DFT results

PET-OMAD-S (machine-learned potential) run on tetragonal AlInN2 (space group P4/mmm) finished: enthalpy of formation = -0.35 eV/atom
GGA-PBE run on orthorhombic TlInZr2O6 (space group Amm2) finished: enthalpy of formation = -2.28 eV/atom
SevenNet-l3i5 (machine-learned potential) run on orthorhombic SiC (silicon carbide) (space group Pmm2) finished: enthalpy of formation = 0.49 eV/atom [experimental value: SiC (cubic, beta, F-43m): formation enthalpy -65.3 kJ/mol (298.15 K)]
r²SCAN run on HfTeSe2, sheet (remark: doubtful: it includes the strain energy of another functional's geometry) finished: enthalpy of formation = -1.03 eV/atom
DFT-LDA run on monoclinic Cs2PbGeO4 (space group C2) (remark: doubtful: it includes the strain energy of another functional's geometry) finished: enthalpy of formation = -1.76 eV/atom
GGA-PBEsol run on trigonal Na2CuCl3 (space group P-3m1) finished: enthalpy of formation = -1.31 eV/atom
MACE-MPA-0 (machine-learned potential) run on orthorhombic PbSiGe2 (space group Pmm2) finished: enthalpy of formation = 0.22 eV/atom
GGA-PBEsol run on rhombohedral GaAlAsSb (space group R3m) finished: enthalpy of formation = -0.23 eV/atom
BLYP run on cubic CaLaTi2O6 (space group Fm-3m) (remark: doubtful: it includes the strain energy of another functional's geometry) finished: enthalpy of formation = -3.47 eV/atom
PBE+D3(BJ) run on trigonal W4Se5Te3 (space group P3m1) finished: enthalpy of formation = -0.36 eV/atom
PET-OMat-S (machine-learned potential) run on hexagonal Pt6PbSi2 (space group P-6) finished: enthalpy of formation = -0.40 eV/atom
DFT-LDA run on hexagonal Ir2Cu3Al3 (space group P-6m2) finished: enthalpy of formation = -0.33 eV/atom
GGA-PBE run on hexagonal ScAlN2 (space group P-6m2) (remark: doubtful: it includes the strain energy of another functional's geometry) finished: enthalpy of formation = -1.39 eV/atom
PET-OMat-S (machine-learned potential) run on monoclinic Ge5SnN8 (space group Pm) finished: enthalpy of formation = -0.01 eV/atom
r²SCAN+D3(BJ) run on orthorhombic MgHgCu (space group Imma) (remark: doubtful: it includes the strain energy of another functional's geometry) finished: enthalpy of formation = -0.02 eV/atom
rev-vdW-DF2 run on trigonal HfTa2C3 (space group P-3m1) (remark: doubtful: it includes the strain energy of another functional's geometry) finished: enthalpy of formation = -0.84 eV/atom